DFT results

r²SCAN+rVV10 run on Ag2HgGeSe4 (I-4), (101) surface finished: surface energy = 0.37 J/m2
DFT-r2SCAN run on orthorhombic I2O2Pb3 (Pnma, No. 62) finished: calculated band gap = 2.59 eV
r²SCAN+rVV10 run on CuHg2AlTe4 (I-42m) finished: shear modulus = 18 GPa, Young's modulus = 48 GPa
r²SCAN+rVV10 run on BaGaN (Cmcm) finished: highest vibration at Γ, without the longitudinal shift = 717 cm⁻¹
the study of a defect (r²SCAN, against HSE06's band edges) run on monoclinic HfO4Zn2 (C2/m, No. 12), point defect Ga_i finished: defect's formation energy in mid-gap, under the growth that favours it = 0.14 eV, interstitial's formation energy in mid-gap, from its element = -0.35 eV
DFT-r2SCAN run on ZrGe (Pnma), neutral Zr vacancy, Zr-rich finished: defect formation energy = 3.24 eV
PBE0 run on monoclinic AlHfNa4O12PSi2 (Cc, No. 9) finished: calculated least direct gap = 6.79 eV, density = 3.74 g/cm³
band alignment in G0W0 (on r²SCAN's bands) run on rhombohedral La6O12W (0001) surface (R-3, No. 148) finished: ionisation energy by G0W0 = 6.77 eV, electron affinity by G0W0 = 1.76 eV, margin for making hydrogen at pH 7 by G0W0 = 2.26 eV, margin for making oxygen at pH 7 by G0W0 = 1.52 eV, limiting margin for splitting neutral water by G0W0 at the most stable face = 1.52 eV
DFT-r2SCAN run on tetragonal AlPPd5 (101) surface (P4/mmm, No. 123) finished: surface energy = 1.54 J/m2
DFT-r2SCAN run on triclinic Cu16NiS32Sn8Zn7 (P1, No. 1) finished: net moment = 0.00 μB/atom
HSEsol run on Cs12Pb11MgBr24Cl12 (C2/m) finished: volume = 35.6 Å³/atom
HSE06+D3 run on CuGa3As2Se2 (P-4m2) finished: energy of formation = -0.50 eV/atom
r²SCAN+rVV10 run on Rb2S2 (P-62m) finished: energy of formation = -1.10 eV/atom
DFT-HSE06 run on triclinic Ag2O7P2Pb (P-1, No. 2), neutral point defect Va_O, μ_O at the O-rich limit finished: defect formation energy = 3.51 eV
DFT-HSE06 run on orthorhombic PSSe2Tl (Immm, No. 71) finished: calculated band gap = 2.15 eV
r²SCAN+U run on Li2BaMnV2O8 (P-3) finished: density = 4.15 g/cm³, energy above competing phases = -2 meV/atom
DFT-HSE06 run on tetragonal H5K3Zn (I4/mcm, No. 140) finished: calculated band gap = 4.81 eV
the study of doping limits (r²SCAN, against HSE06's band edges) run on tetragonal Ag2GeHgTe4 (I-4, No. 82) finished: n-type doping limit below the conduction-band bottom = -0.02 eV, p-type doping limit above the valence-band top = -0.01 eV, lower doping limit = -0.02 eV
r²SCAN+rVV10 run on tetragonal DySe2 (P4/nmm, No. 129) finished: shear modulus = 42 GPa, Young's modulus = 109 GPa
r²SCAN+DMFT at 600 K with a fixed double counting run on orthorhombic MoNbO4 (Cmmm, No. 65), double counting: fixed, kelvin: 600 finished: magnetic ions' share of the states at the poorer edge of the gap by DMFT, taken as 0 if there is no gap or a wide band sets it = 0.00 %
an optimally tuned hybrid (PBE-based) run on pyrite-type CdSe2 finished: tuned share of exact exchange at short range = 28.4 %, spread of the Wannier function that it's tuned on = 2.89 Å²
DFT-r2SCAN run on ZrTi3N4 (Cmmm), dilute C solute finished: heat of solution of C on N's site = -1.31 eV, heat of solution of C on N's site at saturation = -0.04 eV, change of volume by one atom of C on N's site = 1.4 Å³
DFT-r2SCAN run on Hf9Mo4Fe (P63/mmc) finished: volume = 19.5 Å³/atom
DFT-HSE06 run on monoclinic Bi2CaO4 (C2/c, No. 15) finished: net moment = 0.00 μB/atom